{"compound": "rhombohedral Pb5S2Se2Te", "space_group": "R3m", "method": "HLE16", "remark": "doubtful", "electron band mass [mₑ]": 0.24}
{"compound": "tetragonal Ca4PbTeSe4", "space_group": "I4/m", "method": "r²SCAN", "electron band mass [mₑ]": 0.45}
{"compound": "Na2CdSnSe4", "space_group": "I-4", "method": "r2SCAN+D3(BJ)-ATM", "electron band mass [mₑ]": 0.26}
{"compound": "LuScTa2O8", "space_group": "I-4m2", "method": "mBJ", "electron band mass [mₑ]": 1.56}
{"compound": "trigonal Ca4B2O6BrCl", "space_group": "P3m1", "method": "HLE16", "electron band mass [mₑ]": 1.82}
{"compound": "rhombohedral ZnAlPTe", "space_group": "R3m", "method": "PBEsol", "electron band mass [mₑ]": 0.34}
{"compound": "orthorhombic CsCuSe", "space_group": "Cmcm", "method": "optPBE-vdW", "electron band mass [mₑ]": 0.40}
{"compound": "orthorhombic SiCN2", "space_group": "Pmn2_1", "method": "MS0", "electron band mass [mₑ]": 0.60}
{"compound": "hexagonal KGeP", "space_group": "P6_3mc", "method": "TASK", "electron band mass [mₑ]": 0.33}
{"compound": "monoclinic Pb3Zn2Se2Te3", "space_group": "Cm", "method": "r²SCAN", "electron band mass [mₑ]": 0.23}
{"compound": "trigonal Na2InScS4", "space_group": "P-3m1", "method": "HSE06", "electron band mass [mₑ]": 0.59}
{"compound": "rhombohedral Bi3SbSe3Te3", "space_group": "R3m", "method": "vdW-DF-cx", "electron band mass [mₑ]": 0.16}
{"compound": "rhombohedral CdGeIn4O8", "space_group": "R3m", "method": "rMS-RPBEl", "electron band mass [mₑ]": 0.87}
{"compound": "tetragonal CsLiCdSe2", "space_group": "I-4m2", "method": "PBEsol+D3(BJ)", "electron band mass [mₑ]": 0.18}
{"compound": "tetragonal KRbLiVTe4", "space_group": "I-4", "method": "SCAN+rVV10", "electron band mass [mₑ]": 1.32}
{"compound": "tetragonal Cd6S3Se2Te", "space_group": "P-4m2", "method": "r²SCAN", "electron band mass [mₑ]": 0.11}
{"compound": "monoclinic Mg2ZrS3O", "space_group": "Cm", "method": "r²SCAN", "remark": "doubtful", "electron band mass [mₑ]": 2.47}
{"compound": "monoclinic Al3P2As", "space_group": "Cm", "method": "r²SCAN", "remark": "doubtful", "electron band mass [mₑ]": 0.32}
{"compound": "monoclinic AgZnInS3", "space_group": "Cm", "method": "PBEsol", "electron band mass [mₑ]": 0.09}
{"compound": "monoclinic BaSrMgP2", "space_group": "Cm", "method": "r²SCAN", "electron band mass [mₑ]": 0.43}
{"compound": "cubic B4As3P", "space_group": "P-43m", "method": "MS1", "electron band mass [mₑ]": 0.31}
{"compound": "cubic Ca2AlVO6", "space_group": "Fm-3m", "method": "N12", "remark": "doubtful", "electron band mass [mₑ]": 1.23}
{"compound": "HfGeSi2O8", "space_group": "Immm", "method": "HSE06", "electron band mass [mₑ]": 0.40}
{"compound": "rhombohedral AuAlS2", "space_group": "R-3m", "method": "r2SCAN+D3(BJ)", "electron band mass [mₑ]": 0.32}
{"compound": "Ba2GaTaO6", "space_group": "Fm-3m", "method": "LDA", "electron band mass [mₑ]": 1.05}
{"compound": "Al4PAs3", "space_group": "Pm", "method": "optPBE-vdW", "electron band mass [mₑ]": 0.30}
{"compound": "trigonal Be2HgZn3Te6", "space_group": "P3m1", "method": "PBEsol", "electron band mass [mₑ]": 0.10}
{"compound": "tetragonal BaLi2Te2", "space_group": "I4/mmm", "method": "r²SCAN", "remark": "doubtful", "electron band mass [mₑ]": 0.43}
{"compound": "tetragonal GaAl4P2As3", "space_group": "I-4m2", "method": "LMBJ", "remark": "doubtful", "electron band mass [mₑ]": 0.38}
{"compound": "monoclinic Ca2Sn3PbTe6", "space_group": "C2", "method": "PBEsol", "remark": "doubtful: it relaxed to a cell whose proportions differ from the given one's by over 8%", "electron band mass [mₑ]": 0.13}
{"compound": "cubic Zn4Te3Se", "space_group": "P-43m", "method": "PBEsol", "electron band mass [mₑ]": 0.09}
{"compound": "monoclinic Sc2TiSnO7", "space_group": "Cm", "method": "PBEsol", "remark": "doubtful", "electron band mass [mₑ]": 1.80}